Task: estimate the r2SCAN meta-GGA result for SrAgIn (space group Pnma).
Answer: wavelength of the reflectance dip 690 nm and reflectance at the local minimum of the reflection spectrum 59 %

Q: What does r2SCAN+U give for CuV<sub>2</sub>(NH<sub>3</sub>)<sub>2</sub>O<sub>6</sub> (space group P2/c)?
A: The maximum sphere-projected spin moment is 0.69 μ_B, the mean spin-splitting energy over the uppermost 1 eV of the occupied bands is 0.029 eV and the mean spin splitting ⟨ΔE<sub>s</sub>⟩ of the empty bands (lowest 1 eV) is 0.011 eV.

Task: estimate the r2SCAN meta-GGA result for Pd<sub>4</sub>Cu<sub>3</sub>Zn (space group I4/mmm).
Answer: Pd-4d N(E<sub>F</sub>) per eV per Pd atom 0.15, Cu-3d N(E<sub>F</sub>) per eV per Cu atom 0.15 and Zn-3d N(E<sub>F</sub>) per eV per Zn atom 0.007

Q: What does r2SCAN+rVV10 shifted to the HSE06 gap give for C<sub>3</sub>H<sub>14</sub>FGe<sub>2</sub>InN<sub>2</sub>O<sub>7</sub> (space group P-1)?
A: The direct optical absorption onset E<sub>onset</sub> at 1 μm⁻¹ is 5.34 eV, the calculated absorption onset energy minus bandgap is 0.11 eV, the direct optical absorption onset E<sub>onset</sub> at 10 μm⁻¹ is 6.35 eV, the absorption coefficient at 589 nm from direct transitions is 0.00 per μm and the ideal PCE at 0.5 μm absorber thickness (direct transitions only) is 0.0 %.

Task: estimate the r2SCAN shifted to the HSE06 gap result for PaPuO<sub>4</sub> (space group I4<sub>1</sub>/amd).
Answer: static refractive index n(0) 2.73, clamped-ion dielectric permittivity ε(∞) 7.46, n(589 nm) 3.10, Δn (long-wavelength limit) 0.124, double refraction for 589 nm light 0.701 and direct optical absorption onset E<sub>onset</sub> at 1 μm⁻¹ 1.64 eV

Task: estimate the r2SCAN meta-GGA result for Ta10Ge6B (space group P-31m).
Answer: principal component of the electric field gradient at the germanium site 8.88 ×10²¹ V/m², EFG asymmetry (Ge) 0.86, Ge NQCC (absolute value) 42.1 MHz, frequency of the uppermost Ge NQR line 6.58 MHz, principal component of the electric field gradient at the boron site -0.24 ×10²¹ V/m² and EFG asymmetry (B) 0.00

Task: estimate the r2SCAN meta-GGA result for Mn<sub>5</sub>PdPt<sub>6</sub> (space group Immm).
Answer: Pd-projected spin moment magnitude from a calculation with spin-orbit coupling 0.22 μ_B

Task: estimate the r2SCAN meta-GGA result for Ba2Au3AlGe4 (space group P-4m2).
Answer: mean Bader charge on barium atoms 1.29 e, mean Bader charge on gold atoms -0.88 e, mean Bader charge on aluminum atoms 1.24 e and mean Bader charge on germanium atoms -0.30 e

Q: What does r2SCAN meta-GGA give for Li4P4O8N4H4·4H2O (space group P-1)?
A: The m<sub>e</sub>* (DOS) is 0.59 m₀, the N<sub>C</sub> (300 K) is 1.1e+19 cm^-3, the CB1–CB2 separation is 1.67 eV, the hole eff. mass is 48 m₀, the valence band DOS mass is 18 m₀ and the effective valence band density of states (300 K) is 1.9e+21 cm^-3.

Q: What does r2SCAN+rVV10 give for the 121Sb Mössbauer effect in YSb<sub>3</sub>Te<sub>6</sub> (space group P2<sub>1</sub>/m)?
A: The average isomer shift relative to InSb is -5.80 mm/s.

Q: What does r2SCAN meta-GGA give for In2HfF11 (space group Ibam)?
A: The In 5s orbital occupancy per atom is 0.4, the mean energy of the filled indium 5s states measured from the valence band edge is -4.86 eV, the In 5p orbital occupancy per atom is 0.5, the mean energy of the filled indium 5p states measured from the valence band edge is -3.04 eV, the Hf 5d orbital occupancy per atom is 1.4 and the mean energy of the filled hafnium 5d states measured from the valence band edge is -2.94 eV.

Q: What does r2SCAN+rVV10 give for Ba<sub>2</sub>MnSe<sub>4</sub> (space group Pnma)?
A: The mean atoms-in-molecules (AIM) basin volume for Ba is 27.3 Å^3, the mean atoms-in-molecules (AIM) basin volume for Mn is 12.4 Å^3 and the mean atoms-in-molecules (AIM) basin volume for Se is 33.7 Å^3.